Relaxed structures from a DFT study of CH3CN adsorbed on Si-terminated CoSi2(111) precovered with 16.1 Si per nm²

They can include metastable forms and reference structures, such as a clean host or a free molecule. Learned potentials proposed many of the starting structures, and made any amorphous part.

A slab (C2Co36H3NSi90), relaxed in rev-vdW-DF2 with the first 54 atoms held:
132
Lattice="11.3475 0 0 -5.6737 9.8272 0 0 0 30" pbc="T T F"
Si 0 2.184 6
Si 3.783 2.184 6
Si 7.565 2.184 6
Si -1.891 5.46 6
Si 1.891 5.46 6
Si 5.674 5.46 6
Si -3.782 8.735 6
Si 0 8.735 6
Si 3.783 8.735 6
Co 1.891 1.092 6.772
Co 5.674 1.092 6.772
Co 9.456 1.092 6.772
Co 0 4.368 6.772
Co 3.783 4.368 6.772
Co 7.565 4.368 6.772
Co -1.891 7.643 6.772
Co 1.891 7.643 6.772
Co 5.674 7.643 6.772
Si 0 0 7.544
Si 3.783 0 7.544
Si 7.565 0 7.544
Si -1.891 3.276 7.544
Si 1.891 3.276 7.544
Si 5.674 3.276 7.544
Si -3.783 6.552 7.544
Si 0 6.552 7.544
Si 3.783 6.552 7.544
Si 1.891 1.092 9.088
Si 5.674 1.092 9.088
Si 9.456 1.092 9.088
Si 0 4.368 9.088
Si 3.783 4.368 9.088
Si 7.565 4.368 9.088
Si -1.891 7.643 9.088
Si 1.891 7.643 9.088
Si 5.674 7.643 9.088
Co 0 0 9.861
Co 3.783 0 9.861
Co 7.565 0 9.861
Co -1.891 3.276 9.861
Co 1.891 3.276 9.861
Co 5.674 3.276 9.861
Co -3.783 6.552 9.861
Co 0 6.552 9.861
Co 3.783 6.552 9.861
Si 0 2.184 10.633
Si 3.783 2.184 10.633
Si 7.565 2.184 10.633
Si -1.891 5.46 10.633
Si 1.891 5.46 10.633
Si 5.674 5.46 10.633
Si -3.782 8.735 10.633
Si 0 8.735 10.633
Si 3.783 8.735 10.633
Si 3.821 0.004 12.185
Si 5.693 3.245 12.184
Si -1.863 3.257 12.182
Si 1.918 3.261 12.186
Si -3.755 6.534 12.184
Si 0.031 6.535 12.183
Si 3.805 6.526 12.182
Si -5.641 9.818 12.181
Si 1.911 9.816 12.178
Co 7.587 2.166 12.948
Co -1.865 5.442 12.945
Co 5.691 5.425 12.941
Co -3.741 8.736 12.932
Co 0.026 8.726 12.947
Co 3.8 8.724 12.921
Co 0.028 2.165 12.955
Co 3.794 2.184 12.989
Co 1.921 5.442 12.96
Si 5.701 7.63 13.637
Si 1.912 1.085 13.747
Si 5.688 1.084 13.722
Si 9.471 1.085 13.705
Si 7.59 4.349 13.704
Si 0.02 4.354 13.71
Si -1.863 7.629 13.7
Si 1.903 7.633 13.705
Si 3.798 4.357 13.764
Si 0.018 2.191 15.249
Si 7.575 2.166 15.247
Si -1.865 5.441 15.24
Si 5.707 5.412 15.227
Si -3.719 8.736 15.216
Si 0.019 8.736 15.245
Si 3.78 8.739 15.191
Si 3.777 2.196 15.303
Si 1.89 5.436 15.255
Co 5.724 7.633 15.932
Co -1.859 7.636 16.05
Co 1.886 1.078 16.144
Co 5.677 1.093 16.062
Co 9.47 1.073 16.064
Co 7.585 4.344 16.053
Co 0.018 4.354 16.067
Co 1.911 7.64 16.065
Co 3.793 4.397 16.187
Si 3.829 6.594 16.568
Si 5.673 9.788 16.588
Si -3.743 6.529 16.715
Si -1.876 3.258 16.776
Si 1.893 3.269 16.841
Si 5.692 3.27 16.818
Si 0.016 6.537 16.776
Si -1.881 9.812 16.804
Si 1.89 9.825 16.787
Si 5.741 7.554 18.169
Si 9.424 1.034 18.382
Si 5.64 1.074 18.385
Si -0.007 4.333 18.389
Si 7.584 4.313 18.378
Si -1.884 7.603 18.372
Si 1.854 7.646 18.383
Si 1.843 1.012 18.509
Si 3.792 4.352 18.554
Si 3.833 6.668 19.31
Si 5.562 9.594 19.342
Si 9.464 3.219 19.431
Si -0.016 6.507 19.432
Si 7.564 6.501 19.382
Si -1.884 9.765 19.444
Si 1.833 9.817 19.428
Si 1.851 3.228 19.462
Si 5.714 3.222 19.463
N 4.17 7.536 20.827
C 4.779 8.64 20.972
H 10.146 0.541 22.189
C 4.903 9.357 22.281
H -5.378 9.49 22.528
H 4.395 8.807 23.085

A slab (C2Co36H3NSi90), relaxed in rev-vdW-DF2 with the first 54 atoms held:
132
Lattice="11.3475 0 0 -5.6737 9.8272 0 0 0 30" pbc="T T F"
Si 0 2.184 6
Si 3.783 2.184 6
Si 7.565 2.184 6
Si -1.891 5.46 6
Si 1.891 5.46 6
Si 5.674 5.46 6
Si -3.782 8.735 6
Si 0 8.735 6
Si 3.783 8.735 6
Co 1.891 1.092 6.772
Co 5.674 1.092 6.772
Co 9.456 1.092 6.772
Co 0 4.368 6.772
Co 3.783 4.368 6.772
Co 7.565 4.368 6.772
Co -1.891 7.643 6.772
Co 1.891 7.643 6.772
Co 5.674 7.643 6.772
Si 0 0 7.544
Si 3.783 0 7.544
Si 7.565 0 7.544
Si -1.891 3.276 7.544
Si 1.891 3.276 7.544
Si 5.674 3.276 7.544
Si -3.783 6.552 7.544
Si 0 6.552 7.544
Si 3.783 6.552 7.544
Si 1.891 1.092 9.088
Si 5.674 1.092 9.088
Si 9.456 1.092 9.088
Si 0 4.368 9.088
Si 3.783 4.368 9.088
Si 7.565 4.368 9.088
Si -1.891 7.643 9.088
Si 1.891 7.643 9.088
Si 5.674 7.643 9.088
Co 0 0 9.861
Co 3.783 0 9.861
Co 7.565 0 9.861
Co -1.891 3.276 9.861
Co 1.891 3.276 9.861
Co 5.674 3.276 9.861
Co -3.783 6.552 9.861
Co 0 6.552 9.861
Co 3.783 6.552 9.861
Si 0 2.184 10.633
Si 3.783 2.184 10.633
Si 7.565 2.184 10.633
Si -1.891 5.46 10.633
Si 1.891 5.46 10.633
Si 5.674 5.46 10.633
Si -3.782 8.735 10.633
Si 0 8.735 10.633
Si 3.783 8.735 10.633
Si -1.864 3.266 12.186
Si 1.918 3.26 12.182
Si 5.704 3.26 12.184
Si -3.753 6.535 12.185
Si 0.027 6.534 12.185
Si 3.81 6.536 12.18
Si -5.644 9.81 12.183
Si -1.863 9.808 12.181
Si 1.918 9.81 12.185
Co 0.022 2.172 12.945
Co 3.809 2.17 12.94
Co 7.592 2.171 12.948
Co 1.916 5.444 12.945
Co 5.701 5.444 12.944
Co -3.755 8.718 12.949
Co 3.808 8.72 12.946
Co -1.867 5.451 12.959
Co 0.023 8.718 12.95
Si 1.905 1.084 13.698
Si 5.7 1.082 13.703
Si 9.476 1.078 13.712
Si 0.02 4.358 13.717
Si 3.804 4.362 13.703
Si 7.586 4.357 13.719
Si -1.871 7.628 13.729
Si 1.917 7.628 13.707
Si 5.69 7.627 13.707
Si 0.008 2.179 15.241
Si 3.804 2.207 15.22
Si 7.592 2.179 15.245
Si 1.91 5.45 15.242
Si 5.693 5.45 15.242
Si -3.79 8.703 15.233
Si 0.045 8.706 15.236
Si 3.801 8.722 15.243
Si -1.874 5.451 15.26
Co 1.899 1.089 16.049
Co 5.7 1.089 16.061
Co 9.473 1.081 16.061
Co 0.018 4.362 16.067
Co 3.801 4.36 16.055
Co 7.58 4.361 16.068
Co -1.874 7.636 16.116
Co 1.912 7.63 16.06
Co 5.689 7.629 16.061
Si 3.796 0.007 16.484
Si -1.876 3.265 16.784
Si 1.909 3.272 16.763
Si 5.688 3.274 16.771
Si 0.028 6.538 16.795
Si 3.799 6.539 16.776
Si 7.568 6.537 16.796
Si 1.914 9.811 16.774
Si 5.682 9.81 16.769
Si 1.863 1.086 18.36
Si 5.745 1.089 18.375
Si 9.475 1.065 18.385
Si 0.02 4.328 18.392
Si 3.802 4.343 18.37
Si 7.581 4.33 18.394
Si 1.916 7.611 18.379
Si 5.686 7.611 18.38
Si -1.873 7.522 18.457
Si -1.871 9.777 19.146
Si 9.474 3.24 19.435
Si 1.916 3.253 19.427
Si 5.688 3.257 19.436
Si 3.802 6.515 19.433
Si 1.931 9.785 19.434
Si 5.676 9.787 19.429
Si 0.062 6.486 19.459
Si 7.541 6.488 19.46
N 3.769 0.375 20.955
C 3.69 1.153 21.819
H 3.938 3.074 22.559
C 3.609 2.085 22.912
H 2.568 2.158 23.26
H 4.258 1.756 23.737
